{"compound": "an isolated pair of neutral Ga and Tc atoms", "system": "lowest electronic state found, relative to the separate atoms", "method": "scalar-relativistic CCSD(T)", "remark": "not checked against measurements", "energy relative to the separated atoms at R = 0.3 Å [eV]": 8441.1, "energy relative to the separated atoms at R = 0.35 Å [eV]": 5676.6, "energy relative to the separated atoms at R = 0.4 Å [eV]": 3927.3, "energy relative to the separated atoms at R = 0.45 Å [eV]": 2819.5, "energy relative to the separated atoms at R = 0.5 Å [eV]": 2075.3, "energy relative to the separated atoms at R = 0.6 Å [eV]": 1086.9}
{"compound": "Li–Sb pair (neutral atoms, isolated)", "system": "lowest potential curve found, separated-atom asymptote set to zero", "method": "scalar-relativistic Hartree-Fock", "remark": "not checked against measurements", "energy relative to the separated atoms at R = 0.1 Å [eV]": 10197.6, "energy relative to the separated atoms at R = 0.125 Å [eV]": 7038.7, "energy relative to the separated atoms at R = 0.15 Å [eV]": 5136.3, "energy relative to the separated atoms at R = 0.2 Å [eV]": 3063.2, "energy relative to the separated atoms at R = 0.25 Å [eV]": 1964.7, "energy relative to the separated atoms at R = 0.3 Å [eV]": 1304.5}
{"compound": "Sr–Zr pair (neutral atoms, isolated)", "system": "lowest potential curve found, separated-atom asymptote set to zero", "method": "scalar-relativistic PBE0", "remark": "not checked against measurements", "energy relative to the separated atoms at R = 0.7 Å [eV]": 753.9, "energy relative to the separated atoms at R = 0.8 Å [eV]": 478.1, "energy relative to the separated atoms at R = 0.9 Å [eV]": 310.7, "energy relative to the separated atoms at R = 1 Å [eV]": 204.1, "energy relative to the separated atoms at R = 1.1 Å [eV]": 135.9, "energy relative to the separated atoms at R = 1.2 Å [eV]": 90.72}
{"compound": "Kr–Cd pair (neutral atoms, isolated)", "system": "lowest potential curve found, separated-atom asymptote set to zero", "method": "scalar-relativistic PBE0", "remark": "not checked against measurements", "energy relative to the separated atoms at R = 1.3 Å [eV]": 58.94, "energy relative to the separated atoms at R = 1.4 Å [eV]": 40.47, "energy relative to the separated atoms at R = 1.5 Å [eV]": 28.07, "energy relative to the separated atoms at R = 1.6 Å [eV]": 19.64, "energy relative to the separated atoms at R = 1.8 Å [eV]": 9.878, "energy relative to the separated atoms at R = 2 Å [eV]": 5.175}
{"compound": "Li–Ne pair (neutral atoms, isolated)", "system": "lowest potential curve found, separated-atom asymptote set to zero", "method": "scalar-relativistic MP2", "remark": "not checked against measurements", "energy relative to the separated atoms at R = 2 Å [eV]": 0.228, "energy relative to the separated atoms at R = 2.2 Å [eV]": 0.178, "energy relative to the separated atoms at R = 2.4 Å [eV]": 0.142, "energy relative to the separated atoms at R = 2.6 Å [eV]": 0.111, "energy relative to the separated atoms at R = 2.8 Å [eV]": 0.084}
{"compound": "Sc–Ir pair (neutral atoms, isolated)", "system": "lowest potential curve found, separated-atom asymptote set to zero", "method": "scalar-relativistic PBE0", "remark": "not checked against measurements", "energy relative to the separated atoms at R = 0.3 Å [eV]": 9124.7, "energy relative to the separated atoms at R = 0.35 Å [eV]": 6109.3, "energy relative to the separated atoms at R = 0.4 Å [eV]": 4191.0, "energy relative to the separated atoms at R = 0.45 Å [eV]": 2942.1, "energy relative to the separated atoms at R = 0.5 Å [eV]": 2119.3, "energy relative to the separated atoms at R = 0.6 Å [eV]": 1170.4}
{"compound": "an isolated pair of neutral Be and Ti atoms", "system": "lowest electronic state found, relative to the separate atoms", "method": "scalar-relativistic LDA", "remark": "not checked against measurements", "energy relative to the separated atoms at R = 0.3 Å [eV]": 871.8, "energy relative to the separated atoms at R = 0.35 Å [eV]": 598.7, "energy relative to the separated atoms at R = 0.4 Å [eV]": 425.9, "energy relative to the separated atoms at R = 0.45 Å [eV]": 313.2, "energy relative to the separated atoms at R = 0.5 Å [eV]": 236.9, "energy relative to the separated atoms at R = 0.6 Å [eV]": 142.6}
{"compound": "Ag–Au pair (neutral atoms, isolated)", "system": "lowest potential curve found, separated-atom asymptote set to zero", "method": "scalar-relativistic r2SCAN", "remark": "not checked against measurements", "energy relative to the separated atoms at R = 1.5 Å [eV]": 32.82, "energy relative to the separated atoms at R = 1.6 Å [eV]": 20.38, "energy relative to the separated atoms at R = 1.8 Å [eV]": 6.656, "energy relative to the separated atoms at R = 2 Å [eV]": 0.806, "energy relative to the separated atoms at R = 2.2 Å [eV]": -1.482, "energy relative to the separated atoms at R = 2.4 Å [eV]": -2.191}
{"compound": "Kr–Tl pair (neutral atoms, isolated)", "system": "lowest potential curve found, separated-atom asymptote set to zero", "method": "scalar-relativistic r2SCAN", "remark": "not checked against measurements; lacks spin-orbit coupling, which matters here", "energy relative to the separated atoms at R = 1.1 Å [eV]": 169.7, "energy relative to the separated atoms at R = 1.2 Å [eV]": 112.8, "energy relative to the separated atoms at R = 1.3 Å [eV]": 76.50, "energy relative to the separated atoms at R = 1.4 Å [eV]": 52.61, "energy relative to the separated atoms at R = 1.5 Å [eV]": 36.56, "energy relative to the separated atoms at R = 1.6 Å [eV]": 25.61}
{"compound": "F–Hg pair (neutral atoms, isolated)", "system": "lowest potential curve found, separated-atom asymptote set to zero", "method": "scalar-relativistic MP2", "remark": "not checked against measurements", "energy relative to the separated atoms at R = 2 Å [eV]": -1.389}
{"compound": "an isolated pair of neutral O and Tl atoms", "system": "lowest electronic state found, relative to the separate atoms", "method": "scalar-relativistic PBE0", "remark": "not checked against measurements; lacks spin-orbit coupling, which matters here", "energy relative to the separated atoms at R = 1.4 Å [eV]": 6.834, "energy relative to the separated atoms at R = 1.5 Å [eV]": 2.353, "energy relative to the separated atoms at R = 1.6 Å [eV]": -0.295, "energy relative to the separated atoms at R = 1.8 Å [eV]": -2.585}
{"compound": "Mn–Ag pair (neutral atoms, isolated)", "system": "lowest potential curve found, separated-atom asymptote set to zero", "method": "scalar-relativistic r2SCAN", "remark": "not checked against measurements", "energy relative to the separated atoms at R = 0.6 Å [eV]": 1025.1, "energy relative to the separated atoms at R = 0.7 Å [eV]": 565.4, "energy relative to the separated atoms at R = 0.8 Å [eV]": 329.7, "energy relative to the separated atoms at R = 0.9 Å [eV]": 201.5, "energy relative to the separated atoms at R = 1 Å [eV]": 127.2, "energy relative to the separated atoms at R = 1.1 Å [eV]": 82.39}
{"compound": "Sr–Mo pair (neutral atoms, isolated)", "system": "lowest potential curve found, separated-atom asymptote set to zero", "method": "scalar-relativistic LDA", "remark": "not checked against measurements", "energy relative to the separated atoms at R = 1.4 Å [eV]": 32.46, "energy relative to the separated atoms at R = 1.5 Å [eV]": 20.11, "energy relative to the separated atoms at R = 1.6 Å [eV]": 12.10, "energy relative to the separated atoms at R = 1.8 Å [eV]": 3.830, "energy relative to the separated atoms at R = 2 Å [eV]": 1.004, "energy relative to the separated atoms at R = 2.2 Å [eV]": 0.116}
{"compound": "Be–Cs pair (neutral atoms, isolated)", "system": "lowest potential curve found, separated-atom asymptote set to zero", "method": "scalar-relativistic ωB97M-V", "remark": "not checked against measurements", "energy relative to the separated atoms at R = 0.4 Å [eV]": 906.4, "energy relative to the separated atoms at R = 0.45 Å [eV]": 680.8, "energy relative to the separated atoms at R = 0.5 Å [eV]": 519.4, "energy relative to the separated atoms at R = 0.6 Å [eV]": 311.0, "energy relative to the separated atoms at R = 0.7 Å [eV]": 194.1, "energy relative to the separated atoms at R = 0.8 Å [eV]": 127.5}
{"compound": "Ni–Nb pair (neutral atoms, isolated)", "system": "lowest potential curve found, separated-atom asymptote set to zero", "method": "scalar-relativistic Hartree-Fock", "remark": "not checked against measurements", "energy relative to the separated atoms at R = 0.6 Å [eV]": 1009.4, "energy relative to the separated atoms at R = 0.7 Å [eV]": 542.2, "energy relative to the separated atoms at R = 0.8 Å [eV]": 304.3, "energy relative to the separated atoms at R = 0.9 Å [eV]": 179.1, "energy relative to the separated atoms at R = 1 Å [eV]": 109.4, "energy relative to the separated atoms at R = 1.1 Å [eV]": 68.36}
{"compound": "Zn–Tc pair (neutral atoms, isolated)", "system": "lowest potential curve found, separated-atom asymptote set to zero", "method": "scalar-relativistic CCSD(T)", "remark": "not checked against measurements", "energy relative to the separated atoms at R = 2.2 Å [eV]": 0.671, "energy relative to the separated atoms at R = 2.4 Å [eV]": 0.176}